When the gas-phase dissociative ionization e⁻ + PMe2(iPr) → PMe(iPr)⁺ + CH3 + 2 e⁻ is calculated with B2GP-PLYP-D3(BJ)//ωB97X-D3(BJ) (remark: not checked against measurements), the thermochemical reaction threshold ΔE(0 K) is 10.43 eV.

We ran PBE0-D3(BJ)//ωB97X-D3(BJ) on the gas-phase dissociative electron attachment e⁻ + HiPr-amd → (CH3)2CHNHC(CH3)NC(CH3)2 + H⁻ (parent molecule: N,N'-diisopropylacetamidine) (remark: not checked against measurements) and found that its thermochemical reaction threshold ΔE(0 K) is 2.90 eV.

We ran ωB97M-V//ωB97X-D3(BJ) on dissociative electron capture by gaseous ZnCl(NH2) to form the ZnCl⁻ anion and neutral NH2 (remark: not checked against measurements) and found that its thermochemical reaction threshold ΔE(0 K) is 1.35 eV.

When the gas-phase dissociative ionization e⁻ + PH(CF3) → PH⁺ + CF3 + 2 e⁻ is calculated with PBE0-D3(BJ)//ωB97X-D3(BJ) (remark: not checked against measurements), the thermochemical reaction threshold ΔE(0 K) is 13.00 eV.

When the ClF + F⁻ channel of DEA to gaseous ClF2 is calculated with B2GP-PLYP-D3(BJ)//ωB97X-D3(BJ) (remark: not checked against measurements), the thermochemical reaction threshold ΔE(0 K) is -2.66 eV.

We ran CCSD(T)//ωB97X-D3(BJ) on the dipolar dissociation (DD) channel e⁻ + CF2ICF2I → I⁻ + [CF2ICF2]⁺ + e⁻ (gas phase) (parent molecule: tetrafluoro-1,2-diiodoethane) (remark: not checked against measurements) and found that its thermochemical reaction threshold ΔE(0 K) is 7.76 eV.

We ran r2SCAN-D4//ωB97X-D3(BJ) on the gas-phase dissociative electron attachment e⁻ + BCl2(OiPr) → BCl(OiPr)⁻ (as loosely held pieces) + Cl (remark: not checked against measurements) and found that its thermochemical reaction threshold ΔE(0 K) is 4.18 eV.

We ran CCSD(T)//ωB97X-D3(BJ) on the gas-phase ion-pair formation e⁻ + MgH(NEtMe) → Mg(NEtMe)⁺ (rearranged) + H⁻ + e⁻ (remark: not checked against measurements) and found that its thermochemical reaction threshold ΔE(0 K) is 8.88 eV.

We ran r2SCAN-D4//ωB97X-D3(BJ) on the gas-phase dissociative electron attachment e⁻ + SiH2(PMe3) → SiH2⁻ + PMe3 (remark: not checked against measurements) and found that its thermochemical reaction threshold ΔE(0 K) is 0.55 eV.

We ran CCSD(T)//ωB97X-D3(BJ) on the gas-phase dissociative ionization e⁻ + Mg(tBu)Cl → Mg(tBu)⁺ + Cl + 2 e⁻ (remark: not checked against measurements) and found that its thermochemical reaction threshold ΔE(0 K) is 10.99 eV.

When the gas-phase dissociative electron attachment e⁻ + GeMe3(SiCl3) → GeMe2(SiCl3) + CH3⁻ is calculated with r2SCAN-D4//ωB97X-D3(BJ) (remark: not checked against measurements), the thermochemical reaction threshold ΔE(0 K) is 3.19 eV.

We ran CCSD(T)//ωB97X-D3(BJ) on the gas-phase ion-pair formation e⁻ + EtSH → C2H5⁺ + SH⁻ + e⁻ (parent molecule: ethanethiol) (remark: not checked against measurements) and found that its thermochemical reaction threshold ΔE(0 K) is 8.94 eV.

We ran B2GP-PLYP-D3(BJ)//ωB97X-D3(BJ) on the gas-phase dissociative ionization e⁻ + SnCl(NMe2)2 → Sn(NMe2)2 + Cl⁺ + 2 e⁻ (remark: not checked against measurements) and found that its thermochemical reaction threshold ΔE(0 K) is 15.09 eV.

We ran r2SCAN-D4//ωB97X-D3(BJ) on the gas-phase dissociative electron attachment e⁻ + Sb(vinyl) → Sb + C2H3⁻ (remark: not checked against measurements) and found that its thermochemical reaction threshold ΔE(0 K) is 1.95 eV.

We ran B2GP-PLYP-D3(BJ)//ωB97X-D3(BJ) on electron-impact ion-pair formation from gas-phase CF3CF2CHF2 yielding CHF2CF2⁺ and CF3⁻ (parent molecule: 1,1,1,2,2,3,3-heptafluoropropane) (remark: not checked against measurements) and found that its thermochemical reaction threshold ΔE(0 K) is 11.13 eV.

We ran B2GP-PLYP-D3(BJ)//ωB97X-D3(BJ) on the gas-phase dissociative electron attachment e⁻ + ZrCpCl → ZrCl + Cp⁻ (remark: not checked against measurements; a ground state's spin is unsure) and found that its thermochemical reaction threshold ΔE(0 K) is 3.38 eV.

When the gas-phase ion-pair formation e⁻ + MoCl4(OtBu) → MoCl4⁻ + OtBu⁺ (rearranged) + e⁻ is calculated with r2SCAN-D4//ωB97X-D3(BJ) (remark: not checked against measurements), the thermochemical reaction threshold ΔE(0 K) is 5.93 eV.

When the gas-phase dissociative ionization e⁻ + OtBu → tBu + O⁺ + 2 e⁻ (parent molecule: tert-butoxyl radical) is calculated with CCSD(T)//ωB97X-D3(BJ) (remark: not checked against measurements), the thermochemical reaction threshold ΔE(0 K) is 17.40 eV.

When the gas-phase electron-impact dissociative ionization CoF2(OH) + e⁻ → OH⁺ + CoF2 + 2e⁻ is calculated with CCSD(T)//ωB97X-D3(BJ) (remark: not checked against measurements), the thermochemical reaction threshold ΔE(0 K) is 15.17 eV.

We ran r2SCAN-D4//ωB97X-D3(BJ) on the gas-phase dissociative electron attachment e⁻ + SiCl(NMe2) → SiCl + NMe2⁻ (remark: not checked against measurements) and found that its thermochemical reaction threshold ΔE(0 K) is 3.41 eV.

We ran r2SCAN-D4//ωB97X-D3(BJ) on the gas-phase electron-impact dissociative ionization Hf(SiH3)4 + e⁻ → SiH3⁺ + Hf(SiH3)3 + 2e⁻ (remark: not checked against measurements) and found that its thermochemical reaction threshold ΔE(0 K) is 10.82 eV.

We ran r2SCAN-D4//ωB97X-D3(BJ) on the gas-phase electron-impact dissociative ionization InH(NH2) + e⁻ → NH2⁺ + InH + 2e⁻ (remark: not checked against measurements) and found that its thermochemical reaction threshold ΔE(0 K) is 12.78 eV.

We ran PBE0-D3(BJ)//ωB97X-D3(BJ) on the gas-phase ion-pair formation e⁻ + ZnMe(NEtMe) → ZnMe⁻ + NEtMe⁺ (rearranged) + e⁻ (remark: not checked against measurements) and found that its thermochemical reaction threshold ΔE(0 K) is 7.37 eV.

When the gas-phase dissociative electron attachment e⁻ + Ge(SiH3)4 → Ge(SiH3)3⁻ + SiH3 is calculated with B2GP-PLYP-D3(BJ)//ωB97X-D3(BJ) (remark: not checked against measurements), the thermochemical reaction threshold ΔE(0 K) is 0.55 eV.

We ran B2GP-PLYP-D3(BJ)//ωB97X-D3(BJ) on the gas-phase dissociative electron attachment e⁻ + Sn(CH2SiMe3)Cl3 → Sn(CH2SiMe3)Cl2 + Cl⁻ (remark: not checked against measurements) and found that its thermochemical reaction threshold ΔE(0 K) is 0.20 eV.

When the gas-phase dissociative electron attachment e⁻ + SiH2(SMe) → SiH2⁻ + SMe is calculated with ωB97M-V//ωB97X-D3(BJ) (remark: not checked against measurements), the thermochemical reaction threshold ΔE(0 K) is 1.63 eV.

We ran r2SCAN-D4//ωB97X-D3(BJ) on the gas-phase dissociative ionization e⁻ + ZnMe(OMe) → ZnMe⁺ + OCH3 + 2 e⁻ (remark: not checked against measurements) and found that its thermochemical reaction threshold ΔE(0 K) is 10.96 eV.

We ran r2SCAN-D4//ωB97X-D3(BJ) on the gas-phase dissociative electron attachment e⁻ + BMe3(NH3) → BMe2(NH3) + CH3⁻ (remark: not checked against measurements) and found that its thermochemical reaction threshold ΔE(0 K) is 3.88 eV.

We ran B2GP-PLYP-D3(BJ)//ωB97X-D3(BJ) on the gas-phase dissociative ionization e⁻ + MoCl2(NCMe)2 → MoCl(NCMe)2⁺ + Cl + 2 e⁻ (NCMe: acetonitrile) (remark: not checked against measurements) and found that its thermochemical reaction threshold ΔE(0 K) is 9.66 eV.

When the gas-phase dissociative ionization e⁻ + SbEtCl2 → SbEtCl + Cl⁺ + 2 e⁻ is calculated with CCSD(T)//ωB97X-D3(BJ) (remark: not checked against measurements), the thermochemical reaction threshold ΔE(0 K) is 16.36 eV.

When gas-phase negative ion formation via e⁻ + SnOCl → SnCl⁻ + O is calculated with r2SCAN-D4//ωB97X-D3(BJ) (remark: not checked against measurements), the thermochemical reaction threshold ΔE(0 K) is 2.12 eV.

When the gas-phase ion-pair formation e⁻ + SiMe2Cl → SiMe2⁺ + Cl⁻ + e⁻ is calculated with B2GP-PLYP-D3(BJ)//ωB97X-D3(BJ) (remark: not checked against measurements), the thermochemical reaction threshold ΔE(0 K) is 7.94 eV.